Simulation summary

Within optB88-vdW, a zinc-for-copper substitution in TaCuAl6 (P4/mmm) (1-in-4 replacement) is found to have a density of states within about 0.4 eV of the Fermi energy of 0.490 states/eV per atom.
Within DFT-PBEsol, a germanium-for-aluminum substitution in MgAu4Zn2Al (R-3m) (1-in-4 replacement) is found to have a density of states within about 0.4 eV of the Fermi energy of 0.261 states/eV per atom.
Within DFT-HSE06, a silicon-for-carbon substitution in Zr3C2S (P63/mmc) (1-in-16 replacement) is found to have a density of states within about 0.4 eV of the Fermi energy of 0.179 states/eV per atom.
A neutral Pd vacancy (13-fold site) in Pd2Sn (P-62m) (27-atom cell) was studied in DFT-HSE06, where its density of states within about 0.4 eV of the Fermi energy equals 0.243 states/eV per atom.
Within DFT-r2SCAN, LuNi4Cd (F-43m) is found to have a density of states within about 0.4 eV of the Fermi energy of 0.785 states/eV per atom.
Within DFT-PBEsol, a bismuth-for-tin substitution in Ta3Sn (P4/mmm) (1-in-8 replacement) is found to have a density of states within about 0.4 eV of the Fermi energy of 0.707 states/eV per atom.
Within DFT-PBEsol, CaPtAuAl2 (P4/nmm) is found to have a density of states within about 0.4 eV of the Fermi energy of 0.499 states/eV per atom.
A platinum-for-palladium substitution (site 3 of 7) in Fe3Pd13 (Amm2) (1-in-26 replacement) was studied in DFT-HSE06, where its density of states within about 0.4 eV of the Fermi energy equals 0.426 states/eV per atom, its spin polarization around the Fermi energy equals -50.24 %, its total spin moment per cell equals 28.91 μB and its maximum site-projected spin moment equals 3.825 μB.